Calculated properties

Calculations on the transition state of the gas-phase protolysis ScCp2Cl + CH3OH → Sc(CH3O)CpCl + CpH (singlet PES) with ωB97X-D3(BJ) yield a bond-breaking Sc···C distance of 2.57 angstrom, a Mayer bond order for the Sc-C bond being cleaved of 1.10, a bond-breaking H···O distance of 1.37 angstrom, a Mayer bond order for the H-O bond being cleaved of 0.27, a length of the developing scandium–oxygen bond of 2.03 angstrom and a Sc–O Mayer bond order (forming bond) of 0.61.
Calculations on the product complex of the gas-phase ligand exchange Sc(MeCp)3 + Al(CH3)3 → Sc(MeCp)2(CH3) + Al(MeCp)(CH3)2 (singlet) with ωB97X-D3(BJ) yield a Sc-C bond length (bond that breaks during the reaction) of 4.32 angstrom, a Sc–C Mayer BO (bond cleaved in the reaction) of 0.00, an Al-C bond length (bond that breaks during the reaction) of 2.08 angstrom, an Al–C Mayer BO (bond cleaved in the reaction) of 0.67, a scandium–carbon distance for the bond that the reaction forms of 2.42 angstrom and a Mayer bond order of the Sc–C bond formed in the reaction of 0.53.